## NOTi$_3$ [No. 44]
r2SCAN results
bulk modulus: 205 GPa

## Cu4CdZnO8 [I-4m2]
HSE06 results
theoretical band gap: 2.36 eV

## SiSn [No. 216], temperature: 300
r2SCAN results
lattice thermal conductivity along c at 300 K by the Boltzmann equation in r2SCAN: 83.07 W/(m K)

## SiSe [P63mc], (10-10) surface
r2SCAN results
surface energy: 0.07 J/m²

## BeO$_2$Zn [No. 122], temperature: 300, grain: 20, mass of: Zn, mass: 24.3
Boltzmann equation in r²SCAN, with Zn's mass set to 24.3 results
share of the lattice thermal conductivity that is tunnelling between modes at 300 K by the Boltzmann equation in r2SCAN, with one element's mass changed: 0.86 %
share of the heat-carrying phonons' scattering that is by four-phonon collisions at 300 K by the Boltzmann equation in r2SCAN, with one element's mass changed: 4.1 %
free path beyond which half of the heat is carried at 300 K by the Boltzmann equation in r2SCAN, with one element's mass changed: 93.7 nm
lattice thermal conductivity along a at 300 K by the Boltzmann equation in r2SCAN, with one element's mass changed: 43.42 W/(m K)
lattice thermal conductivity along b at 300 K by the Boltzmann equation in r2SCAN, with one element's mass changed: 43.42 W/(m K)
lattice thermal conductivity along c at 300 K by the Boltzmann equation in r2SCAN, with one element's mass changed: 38.77 W/(m K)

## AlAsBeTe [No. 186]
TASK results
theoretical excess of the least direct gap over the band gap in TASK: 0.39 eV

## Cu3Ti-type Cu$_3$Sn, (201)-oriented surface
r2SCAN results
surface energy: 0.94 J/m²

## pyrochlore Ca$_2$O$_7$Ta$_2$, (211)-oriented surface
r2SCAN results
surface energy: 1.79 J/m²

## Al$_5$CsGe$_4$HfO$_{20}$Tl$_4$ [No. 81]
HSE06 results
theoretical band gap: 4.76 eV

## beta-GaSe
HSE06+D3 results
energy of formation: -0.67 eV per atom
lab value: GaSe (phase not stated): formation enthalpy -38 kcal/mol (298 K)

## BNiW [No. 62], gap: HSE06
Meep, on r²SCAN results
mask's difference in best focus between two pitches: 6.3 nm
contrast of the mask's dense lines: 94.4 %

## Nb$_2$S$_6$Ti [No. 164]
vdW-DF3-opt2 results
volume: 18.6 Å³ per atom

## Hf$_2$IrMn$_3$ [No. 166]
r²SCAN, from the optical spectrum results
plasma energy of the free electrons: 2.00 eV

## CdCu$_2$Se$_3$SiTe [No. 8]
r²SCAN+rVV10 results
energy of formation: -0.38 eV per atom

## LiNb$_2$O$_4$ [No. 164]
r2SCAN results
spin polarisation of the current, negative for the minority spin: 0.00 %
lowest plasma frequency of any direction: 0.73 eV
highest plasma frequency of any direction: 3.28 eV
resistivity times mean free path: 20.7 10⁻¹⁶ Ω m²
resistivity times mean free path, along the best axis: 14.4 10⁻¹⁶ Ω m²
resistivity times mean free path, along the worst axis: 175.5 10⁻¹⁶ Ω m²

## RuTcY [No. 46], (101)-oriented surface
r2SCAN results
surface energy: 2.07 J/m²

## Ni$_3$Sb [No. 139]
r2SCAN results
net moment: 0.00 μB per atom

## Ga$_4$RhSi$_2$Sr [No. 123]
r2SCAN results
net moment: 0.00 μB per atom

## MgAl2GeN4 [Pmn21], (010) surface
r2SCAN results
surface energy: 1.99 J/m²

## CaF$_{18}$NOP$_3$ [No. 143]
HSE06 results
theoretical band gap: 5.08 eV

## LaSbTe [P4/nmm]
r²SCAN+rVV10 results
field gradient Vzz at Sb: -47.01 10²¹ V/m²
asymmetry η of the gradient at Sb: 0.00
frequency of ¹²¹Sb's highest NQR line: 185.2 MHz

## As$_5$BeCuSi$_3$ [No. 1], (111)-oriented surface
r2SCAN results
remark: may be polar
surface energy: 0.89 J/m²

## Ga$_2$Sn [No. 141]
r2SCAN results
net moment: 0.00 μB per atom

## TaVTc2 [Fm-3m]
r²SCAN, for the best-conducting or the mean polarisation results
remark: above a zero of ε1 at 0.78 eV that is too damped to count
energy of the lowest plasmon for the best-conducting or the mean polarisation: 11.00 eV

## CGaNSi [No. 156]
HSE06 results
theoretical least direct gap: 4.12 eV
theoretical band gap with spin-orbit coupling: 4.11 eV
density: 4.79 g/cm³
energy above competing phases: 100 meV/atom

## MnTcN [P63mc]
r2SCAN results
theoretical band gap: 0.00 eV

## As$_2$GeSi [No. 62]
r²SCAN+rVV10 results
density: 4.40 g/cm³
cohesive energy: 3.81 eV/atom

## BiIrSe$_3$ [No. 62]
r²SCAN+rVV10 results
energy of formation: -0.40 eV per atom

## BaLiO$_{12}$Si$_4$V$_2$ [No. 12]
r²SCAN+U results
density: 4.05 g/cm³
energy above competing phases: 86 meV/atom

## Al$_3$Mg$_3$N$_5$ [No. 160]
HSE06 results
theoretical least direct gap: 3.37 eV

## Sc2SnN [P63/mmc]
PBEsol results
resistivity at 300 K: 13.8 μΩ cm

## AgSbTe [No. 12]
r²SCAN+rVV10 results
density: 7.10 g/cm³
energy above competing phases: 50 meV/atom
cohesive energy: 2.85 eV/atom
states at Fermi level: 0.21 per eV per atom